[r2SCAN] cubic manganese nickel antimonide (Mn3Ni12Sb) (Im-3m), (1 1 1) facet: work function = 4.65 eV
[LDA] orthorhombic Ta3Al intermetallic (Cmcm), (2 2 1) facet: work function = 4.81 eV
[r2SCAN] hexagonal praseodymium platinum boride (PrPt4B) (P6/mmm), (10-11) facet: work function = 4.23 eV
[r2SCAN] monoclinic ScCo3Zn9 intermetallic (C2/m), (0 0 1) facet: work function = 4.22 eV
[r2SCAN] hexagonal SrMg5 intermetallic (P6/mmm), (30-31) facet: work function = 3.31 eV
[r2SCAN] orthorhombic scandium silicide (ScSi) (Pnma), (1 1 0) facet: work function = 3.79 eV
[r2SCAN] orthorhombic CeRuRh intermetallic (Imma), (1 1 2) facet: work function = 3.48 eV
[PBEsol] orthorhombic tantalum vanadium boride (Ta2VB4) (Immm), (0 0 1) facet: work function = 4.38 eV
[r2SCAN] monoclinic yttrium zirconium nitride (Y2Zr2N3) (C2/m), (3 1 -1) facet: work function = 2.94 eV
[r2SCAN] tetragonal palladium copper silicide (Pd4Cu3Si) (I4/mmm), (1 0 0) facet: work function = 4.74 eV
[r2SCAN+rVV10] cubic ruthenium iron silicide (Ru2FeSi) (Fm-3m), (3 3 1) facet: work function = 4.63 eV
[r2SCAN] orthorhombic zirconium chromium silicide (ZrCrSi) (Pnma), (2 1 0) facet, without spin polarization: work function = 4.36 eV
[r2SCAN+rVV10] rhombohedral Mg2RhCu3 intermetallic (R-3m), (02-21) facet: work function = 4.13 eV
[r2SCAN] cubic niobium germanide (NbGe) (P2_13), (2 1 0) facet: work function = 4.40 eV
[r2SCAN] cubic NbMo intermetallic (Pm-3m), (2 1 0) facet: work function = 3.96 eV
[r2SCAN+rVV10] La3Bi2Te (Immm), (105) surface: work function = 3.13 eV